Simulation summary

[r2SCAN+rVV10] Pb7SnTe8 [Fm-3m], (210) face: surface energy = 0.41 J/m²
[DFT (LDA)] Ni8Ru [I4/mmm]: density = 10.11 g/cm³, energy above competing phases = 53 meV/atom, states at Fermi level = 1.65 per eV per atom
[Meep, on r2SCAN+rVV10] Bi16Se3 [R-3m]: wire-grid extinction ratio at 248 nm = 14.4 dB, wire-grid transmittance at 248 nm = 41 %
[DFT (r2SCAN)] TiW5 [Cmmm]: net moment = 0.00 μB per atom
[Boltzmann equation in r2SCAN+rVV10, with Hg's mass set to 65.4] HgZn2Te3 [Imm2], temperature: 300, mass of: Hg, mass: 65.4: share of the lattice thermal conductivity that is tunnelling between modes at 300 K by the Boltzmann equation in r2SCAN, with one element's mass changed = 2.72 %, share of the heat-carrying phonons' scattering that is by four-phonon collisions at 300 K by the Boltzmann equation in r2SCAN, with one element's mass changed = 32.5 %, free path beyond which half of the heat is carried at 300 K by the Boltzmann equation in r2SCAN, with one element's mass changed = 69.7 nm, lattice thermal conductivity along a at 300 K by the Boltzmann equation in r2SCAN, with one element's mass changed = 3.81 W/(m K), lattice thermal conductivity along b at 300 K by the Boltzmann equation in r2SCAN, with one element's mass changed = 4.12 W/(m K), lattice thermal conductivity along c at 300 K by the Boltzmann equation in r2SCAN, with one element's mass changed = 3.76 W/(m K)
[hybrid DFT (HSE06)] ZnGaPS [R3m]: lattice thermal conductivity along a at 300 K by the Boltzmann equation in HSE06 = 30.46 W/(m K), lattice thermal conductivity along b at 300 K by the Boltzmann equation in HSE06 = 30.46 W/(m K), lattice thermal conductivity along c at 300 K by the Boltzmann equation in HSE06 = 33.54 W/(m K), free path beyond which half of the heat is carried at 300 K by the Boltzmann equation in HSE06 = 426.1 nm, mean lattice thermal conductivity with one isotope of each element at 300 K by the Boltzmann equation in HSE06 = 32.87 W/(m K), share of the heat-carrying phonons' scattering that is by four-phonon collisions at 300 K by the Boltzmann equation in HSE06 = 10.0 %
[hybrid DFT (HSE06)] RhV2Se4 [C2/m]: calculated band gap = 0.00 eV
[r2SCAN0] PbAl2O4 [Ama2]: static permittivity = 14.4